First-principles data

compound	symmetry	theory	K0 [GPa]
SnP₂S₆	R3, No. 146	r2SCAN+rVV10	25
YSc₂S₄	C2/m, No. 12	DFT (r2SCAN)	67
LiPd2Bi2	P-6m2	DFT (r2SCAN)	86
zircon-type terbium arsenate	-	DFT (r2SCAN)	144
CsLiSe	P4/nmm, No. 129	DFT (r2SCAN)	20
Be₂TeSe	I4̄2d, No. 122	DFT (r2SCAN)	68
La₃Cu₄Si₄	Immm, No. 71	DFT (r2SCAN)	97
SrHf₁₅Ti₁₆Al₁₆	P3̄m1, No. 164	DFT (r2SCAN)	106
ZrNiGa	P6̄2m, No. 189	r2SCAN+rVV10	158
Zr₂V₃Ru	P6₃/mmc, No. 194	DFT (r2SCAN)	162
Nb₃AlC	Cmcm, No. 63	DFT (PBEsol)	198
Pb₃(BO₃)₂	R3̄, No. 148	r2SCAN+rVV10	31